Computed values

Within PBEsol on r2SCAN geometries, an extra Cu atom in amorphous Al2SiO5 (charge 0, mean over cells) (remark: not checked against measurements; a learned potential made the glass; charge or spin leaves the guest in some cells) is found to have an overall barrier to travel 10 Å from the most stable position of 1.01 eV.

Within PBEsol on r2SCAN geometries, an interstitial Sn atom in sp²-bonded a-BN (+1 charge state, average over supercells) (remark: not checked against measurements; the glass is a bond-switching model; a lower path may be missing; may be too low, as a lower state was found; charge or spin leaves the guest in some cells) is found to have an overall barrier to travel 10 Å from the most stable position of 2.96 eV.

Within r2SCAN, interstitial Li in a-SiCN:H with 21 at.% H (+1 charge state, average over supercells) (remark: not checked against measurements; the glass is a bond-switching model; the guest binds to a flaw of the glass in some cells) is found to have an overall barrier to travel 10 Å from the most stable position of 1.37 eV.

Within HSE06 on r2SCAN geometries, an extra Al atom in amorphous ZrSiO4 (charge +1, mean over cells) (remark: not checked against measurements; a learned potential made the glass; charge or spin leaves the guest in some cells; an electronic state is unsure) is found to have an overall barrier to travel 10 Å from the most stable position of 3.64 eV.

antimony interstitial in hydrogenated silicon nitride glass (SiN:H), 20 at.% hydrogen (0 charge state, average over supercells) was studied in r2SCAN+rVV10 on r2SCAN geometries (remark: not checked against measurements; the glass is a bond-switching model; a lower path may be missing), where its overall barrier to travel 10 Å from the most stable position equals 3.94 eV.

Within PBEsol on r2SCAN geometries, interstitial Ir in amorphous HfO₂ (0 charge state, average over supercells) (remark: not checked against measurements; a learned potential made the glass; a lower path may be missing) is found to have an overall barrier to travel 10 Å from the most stable position of 2.78 eV.

an extra Ni atom in hydrogenated amorphous silicon nitride (SiN:H) with 20% H (charge 0, mean over cells) was studied in r2SCAN+rVV10 on r2SCAN geometries (remark: not checked against measurements; the glass is a bond-switching model), where its overall barrier to travel 10 Å from the most stable position equals 2.17 eV.

a single Li interstitial in borosilicate glass containing four B per 15 Si atoms (0 charge state, average over supercells) was studied in PBEsol on r2SCAN geometries (remark: not checked against measurements; the glass is a bond-switching model; charge or spin leaves the guest in some cells; a lower path may be missing), where its overall barrier to travel 10 Å from the most stable position equals 0.98 eV.

Within PBEsol on r2SCAN geometries, an additional lithium atom in an amorphous Si-rich SiN:H matrix with 13 atomic percent hydrogen (+1 charge state, average over supercells) (remark: not checked against measurements; the glass is a bond-switching model) is found to have an overall barrier to travel 10 Å from the most stable position of 1.44 eV.

Within DD-PBE0 on r2SCAN geometries, a single In interstitial in borosilicate glass containing four B per 15 Si atoms (+1 charge state, average over supercells) (remark: not checked against measurements; the glass is a bond-switching model) is found to have an overall barrier to travel 10 Å from the most stable position of 0.79 eV.

Within DD-PBE0 on r2SCAN geometries, interstitial Ca in amorphous Si₄O₅N₂ (0 charge state, average over supercells) (remark: not checked against measurements; a learned potential made the glass; a lower path may be missing) is found to have an overall barrier to travel 10 Å from the most stable position of 2.60 eV.

a single La atom inserted into the a-Si:H network at 10 at.% H (+1 charge state, average over supercells) was studied in r2SCAN (remark: not checked against measurements; a learned potential made the glass; a saddle is unconfirmed; a lower path may be missing; may be too low, as a lower state was found), where its overall barrier to travel 10 Å from the most stable position equals 2.83 eV.

Within r2SCAN, an extra Sn atom in amorphous AlN (charge +1, mean over cells) (remark: not checked against measurements; a learned potential made the glass; charge or spin leaves the guest in some cells) is found to have an overall barrier to travel 10 Å from the most stable position of 4.60 eV.

Within HSE06 on r2SCAN geometries, an extra Sn atom in amorphous InGaZnO4 (charge +4, mean over cells) (remark: not checked against measurements; a learned potential made the glass; a lower path may be missing) is found to have an overall barrier to travel 10 Å from the most stable position of 3.82 eV.

Within HSE06 on r2SCAN geometries, an interstitial Cu atom in OSG (SiCOH) with two methyl groups per three Si atoms (+1 charge state, average over supercells) (remark: not checked against measurements; the glass is a bond-switching model) is found to have an overall barrier to travel 10 Å from the most stable position of 0.70 eV.

Within DD-PBE0 on r2SCAN geometries, an extra La atom in organosilicate glass (SiCOH) with one methyl group to each Si (+1 charge state, average over supercells) (remark: not checked against measurements; the glass is a bond-switching model; charge or spin leaves the guest in some cells; a saddle is unconfirmed; a lower path may be missing) is found to have an overall barrier to travel 10 Å from the most stable position of 4.10 eV.

Within HSE06 on r2SCAN geometries, an extra Ga atom in amorphous SiOₓ with x = 1.5 (charge +1, mean over cells) (remark: not checked against measurements; the glass is a bond-switching model) is found to have an overall barrier to travel 10 Å from the most stable position of 0.90 eV.

Within r2SCAN+rVV10 on r2SCAN geometries, amorphous SiO₂ (densified) containing one interstitial Cu atom (0 charge state, average over supercells) (remark: not checked against measurements; the glass is a bond-switching model) is found to have an overall barrier to travel 10 Å from the most stable position of 0.97 eV.

interstitial Ru in amorphous AlN (0 charge state, average over supercells) was studied in r2SCAN+rVV10 on r2SCAN geometries (remark: not checked against measurements; a learned potential made the glass; charge or spin leaves the guest in some cells), where its overall barrier to travel 10 Å from the most stable position equals 3.42 eV.

interstitial Cu in amorphous ZnSnO₃ (+1 charge state, average over supercells) was studied in PBEsol on r2SCAN geometries (remark: not checked against measurements; a learned potential made the glass), where its overall barrier to travel 10 Å from the most stable position equals 1.38 eV.

an extra Al atom in hydrogenated amorphous silicon, with 10% H (charge +1, mean over cells) was studied in r2SCAN+rVV10 on r2SCAN geometries (remark: not checked against measurements; a learned potential made the glass; a saddle is unconfirmed), where its overall barrier to travel 10 Å from the most stable position equals 2.26 eV.

interstitial K in amorphous LaAlO₃ (+1 charge state, average over supercells) was studied in HSE06 on r2SCAN geometries (remark: not checked against measurements; a learned potential made the glass), where its overall barrier to travel 10 Å from the most stable position equals 2.91 eV.

Within DD-PBE0 on r2SCAN geometries, interstitial Al in amorphous Ta₂O₅ (+3 charge state, average over supercells) (remark: not checked against measurements; a learned potential made the glass; a lower path may be missing) is found to have an overall barrier to travel 10 Å from the most stable position of 2.77 eV.

an extra Al atom in amorphous Si4O5N2 (charge 0, mean over cells) was studied in DD-PBE0 on r2SCAN geometries (remark: not checked against measurements; a learned potential made the glass; charge or spin leaves the guest in some cells; a lower path may be missing), where its overall barrier to travel 10 Å from the most stable position equals 3.77 eV.